Calculated properties

ωB97X-D3(BJ) gives gaseous BBr3(NHMe2)⁺ (doublet, cation of: tribromo(dimethylamine)boron) a maximum bond angle θ(Br-B-N) of 115 deg.